Formula  Symmetry  System  Functional  Remark  Result
SiGe  R$\bar{3}$m  indium replacing silicon (InSi), site fraction 1/14  DFT-LDA  -  substitution energy E$_{sub}$ 0.96 eV
Bi$_{2}$Sb$_{4}$Se$_{9}$  -  isolated sheet  DFT (PBEsol)  -  E$_{f}$ -0.28 eV atom⁻¹
La2NiSi3  P-6m2  (11-20) surface, 6.0 Å film  DFT-LDA  -  average nearest-neighbor distance 2.523 Å; separation of the film's two opposite outermost atomic planes 4.186 Å; shortest nearest-neighbor distance 2.196 Å
Sr$_{2}$HfZrS$_{5}$O  Cm  -  MACE-MPA-0 (machine-learned potential)  -  average volume per atom 22.0 Å^3/atom
TiSi  Cmmm  neutral Ti vacancy, 32-atom cell, Ti-rich  DFT (PBEsol)  -  defect formation enthalpy ΔH$_{f}$ 1.72 eV
Li3LaBi2  -  (10-10) film, about 12 Å thick  HSE06 hybrid DFT  doubtful: the step to a band edge, which was taken from another method's bands, may not hold here  theoretical minimum direct band gap 0.492 eV
AlIn$_{2}$GaO$_{6}$  R3  -  LDA (VWN)  doubtful: it includes the strain energy of another functional's geometry  mixing energy relative to AlGa$_{3}$O$_{6}$ and AlIn$_{3}$O$_{6}$ in the R3 structure 7.345 meV/atom
(100) t-HfO$_{2}$ surface  -  8.9 Å thick film  rSCAN  doubtful: it includes the strain energy of another functional's geometry  surface formation energy 1.74 J/m2